Simulation summary

Within DFT (PBEsol), B1 MgO in which 2 Mg atoms are replaced by Ti and 4 more by Li, in 16 formula units (lowest arrangement found, stress-free, space group C2/m) (remark: not checked against measurements) is found to have a softest optical mode frequency at Γ (32 atoms per cell, LO-TO splitting not included) of 181 cm⁻¹ and a maximum zone-center optical frequency ω_max for the 32-atom cell excluding LO-TO splitting of 692 cm⁻¹. a single Co atom adsorbed at the B step edge (triangular microfacet) of Mg(0001) was studied in transition-state theory on r²SCAN+rVV10 (remark: this method missed its lab check on barriers; the search for paths was incomplete; the adatom is metastable, as it's lower once it enters or rearranges the surface; a saddle lies slightly off the traced path; the prefactor is assumed, and may be tenfold off; only a scale, as the barrier is under 3 kT), where its per-path rate constant for interlayer exchange down the step at 25 °C equals 1.1e+12 s⁻¹, its per-path rate constant for interlayer exchange down the step at 100 °C equals 1.2e+12 s⁻¹, its per-path rate constant for interlayer exchange down the step at 250 °C equals 1.5e+12 s⁻¹ and its per-path rate constant for interlayer exchange down the step at 400 °C equals 1.6e+12 s⁻¹. One B atom captured by the C monovacancy in HfC (Fm-3m, No. 225) (B next to 6 Hf, including the vacancy's formation, B taken from B2H6 with release of H2, removed C referred to the pure element) was studied in r²SCAN+rVV10 on rescaled r²SCAN geometries (remark: not checked against measurements), where its energy of solution ΔE_sol (ZPE not included) equals 1.52 eV and its dissolution energy with r2SCAN zero-point correction equals 1.19 eV. Silicon-site ruthenium in 4H-SiC (4H polytype, hexagonal (h) Si site, charge +1, 1 unpaired electron, no free-carrier scattering, 1e20 defects/cm³, averaged over directions) was studied in PBEsol (partly with r²SCAN force constants) + T-matrix and Boltzmann transport (remark: the same calculation in r2SCAN missed its lab check on dopants that give free carriers; the defect's scattering is probably a little low; leaves out scattering by the defect's spin or reorientation; rough, as its electronic state depends on the k-points; the force constants are rough; sensitive to a small gap between the defect's levels), where its LTC at 300 K with a 20 nm boundary MFP equals 24.2 W/(m·K), its LTC at 300 K with a 100 nm boundary MFP equals 49.3 W/(m·K) and its LTC at 300 K with a 1000 nm boundary MFP equals 78.8 W/(m·K). O out-diffusion at the Ni/Si-terminated NiSi(010) surface (axes b < a < c, 1.7 O atoms/nm², from its most stable site up to 2.15 Å deep to that on the surface) was studied in r²SCAN+rVV10 + harmonic transition-state theory on rescaled rev-vdW-DF2 geometries and vibrations (remark: not checked against measurements; a whole plane shifted sideways, so it may depend on the slab's size; a lower route may have been missed; rough, as the saddle is mainly a motion of other atoms), where its log₁₀ k (T = 200 °C, k in s⁻¹) equals 7.0, its log₁₀ k (T = 300 °C, k in s⁻¹) equals 8.1 and its log₁₀ k (T = 400 °C, k in s⁻¹) equals 8.8. Au on Si's site next to interstitial vanadium (V, which isn't a vacancy) in diamond cubic Si (Fd-3m) (charge +2, spin 1, about C2v symmetry, nucleus: V with 9 Si at 2.45 to 2.77 Å and 1 Au at 2.75 Å, part of the defect and with the most spin) was studied in DD-PBE0 on HSE06 geometries (remark: not checked against measurements), where its ⁵¹V nuclear quadrupole coupling constant (NQCC) equals 3.31 MHz. Within TASK on r²SCAN geometries, c-BN:Be (F-43m) with Be_B on 6.25% of B sites, 5.3×10²¹ cm⁻³ (periodic array of neutral dopants, at the undoped r2SCAN lattice, no spin-orbit coupling) (remark: not checked against measurements) is found to have an energy shift of the top of the valence band on doping, with the cores of the host atoms lined up of 0.195 eV, a spectral weight retained by the valence band edge of 95 %, a Be-projected weight of the valence-band edge of 2.2 %, an energy shift of the bottom of the conduction band on doping, with the cores of the host atoms lined up of 0.221 eV, a CBM spectral weight of 99 % and a Be contribution to the conduction band minimum of 2.9 %. Cl diffusion along the Cu(111)/O-terminated α-quartz SiO2(0001) coincidence interface (matched at 4:1 surface cells, rotated by 0°, SiO2 strained by 2.8% and 2.8%) was studied in DFT (PBEsol) (remark: the same calculation in r2SCAN missed its lab check; an idealized interface; may depend on the cell's width), where its Em of the Cl interstitial/interstitialcy along [-101] equals 1.90 eV and its Em of the Cl interstitial/interstitialcy along [1-21] equals 1.90 eV. The etch step (*CH2)2(*O)SiF + HF(g) + NH3(g) → (*CH2)2SiF2 + *OH + NH3(g) (HF breaking the Si-O back bond, with NH3 as the proton's relay; CH2 in place of two of the site's O neighbours) on α-cristobalite SiO2(101) at a single-silanol coverage of 4.9 groups/nm² (1.63 nm² cell) was studied in r²SCAN+rVV10, where its change in supercell dipole along the outward surface normal, from the pre-reaction surface to the post-reaction surface free of gaseous products equals 0.02 e Å. Within RPBE on r²SCAN geometries, vacancy-mediated antimony diffusion in NbN (P-6m2, No. 187) (on N's site, paired with a vacancy of N) (remark: not checked against measurements; a structure wasn't relaxed in its final electronic state; activation energies built on it missed their lab check) is found to have a migration barrier within the (001) plane of 3.81 eV, an upper-bound activation energy for migration in three dimensions of 4.64 eV and a highest saddle-point energy for solute jumps, relative to the most stable solute–vacancy pair of 3.81 eV. Within DFT (r2SCAN), the complex formed by the nitrogen vacancy and boron-site magnesium in h-BN (P63/mmc, No. 194) (at the measured lattice, charge 0) (remark: such values missed their lab check) is found to have a N 1s binding-energy shift from the defect-free crystal in the initial-state approximation (average of 2 atoms 2.2 Å from the defect center) of -2.30 eV, a N 1s binding-energy shift from the defect-free crystal in the initial-state approximation (average of 2 atoms 2.5 Å from the defect center) of 0.43 eV, a ΔEB(N 1s) w.r.t. perfect bulk (initial-state approx., 1 atom, 2.9 Å from defect center) of 0.93 eV and a N 1s binding-energy shift from the defect-free crystal in the initial-state approximation (average of 2 atoms 3.1 Å from the defect center) of 0.33 eV. the gas-phase insertion Ni(tmeda)Cl2 + SiCl2 → Ni(SiCl3)(tmeda)Cl (tmeda: tetramethylethylenediamine) was studied in ωB97X-D3(BJ), where its length of the first reactant's nickel–chlorine bond undergoing reaction equals 2.21 Å, its Mayer bond order (MBO) of the reactive Ni–Cl bond in the first reactant equals 0.83 and its Ni Hirshfeld charge (first reactant) equals 0.28 e. the ligand-exchange pathway from ZrHCl3 + BH3 to ZrH2Cl2 + BH2Cl in the gas phase was studied in CCSD(T)//ωB97X-D3(BJ) (remark: not checked against measurements), where its molar reaction enthalpy ΔrH at T = 298 K equals 118.4 kJ mol⁻¹. The band of the symmetric Ru-O stretch of O bonded to Mo and two Ru (one mode per cell) at the reacting site after the step MoO2Cl2 → MoO2Cl* + Cl* on O/Ru(0001) at θ = 1/4 ML, hcp hollow sites, (2×2) (1.0 nm² cell) was studied in rev-vdW-DF2 (remark: not checked against measurements; the product may have lower forms), where its IR intensity per cell from the dynamic dipole normal to the surface equals 2.7 km/mol. The band of the Hf-Cl stretch of Cl bonded to Hf (one mode per cell) at the reacting site after the step HfCl4 → HfCl3* + Cl* on rutile-phase SnO2(110), clean (1.3 nm² cell) was studied in DFT (PBEsol) (remark: such values missed their lab check in r2SCAN+rVV10; the product may have lower forms), where its vibrational frequency in the harmonic approximation equals 397 cm⁻¹. Within HISS, interstitial O near the interface of amorphous Al2O3 on amorphous InGa3Zn2O8 (1.9 Å into the amorphous InGa3Zn2O8 from interface 1, bonded to 2 Ga + 1 Zn at charge +1, bonded to 1 Ga + 1 In + 1 Zn at charge -2) (remark: one site in one model; a metastable level in HSE06; includes a wider rearrangement of the stack; the defect moves or rebonds away from this site; not converged with the cell's size; its depth differs with its charge; the same calculation in HSE06 missed its lab check) is found to have a thermodynamic transition level ε(-1/-2) relative to the valence band maximum of amorphous InGa3Zn2O8 of 1.36 eV.